Simulation summary

Crystal  Space group  Functional  Average Tl-site bond length (4 nearest neighbors) [angstrom]
ordered TlGaS1.5Se0.5  Cm  r2SCAN+rVV10  3.117